Calculated properties

Within optPBE-vdW, Hf3Ti2In (Cmmm, orthorhombic) is found to have a formation energy of -0.05 eV/atom.

Within DFT (r2SCAN), Mg4MoTeO10 (Amm2) is found to have a formation energy of -2.30 eV/atom.

Within MACE-MPA-0 (machine-learned potential), CaY2Zn2Au (I4mm, tetragonal) is found to have a formation energy of -0.50 eV/atom.

Within DFT (PBEsol), Ti2Cd (I4/mmm, tetragonal) is found to have a formation energy of -0.10 eV/atom.

Ba2Sb2O7 (Imma, orthorhombic) was studied in DFT (PBEsol), where its formation energy equals -2.11 eV/atom.

Within SCAN, HfNiCuAl (F-43m, cubic) is found to have a formation energy of -0.58 eV/atom.

Within hybrid DFT (HSE06), ordered In0.5Al2.5N2P (R3, rhombohedral) (remark: doubtful: it includes the strain energy of another functional's geometry) is found to have a formation energy of -0.80 eV/atom.

Within DFT-LDA, YZrP2 (P4/mmm) is found to have a formation energy of -1.57 eV/atom.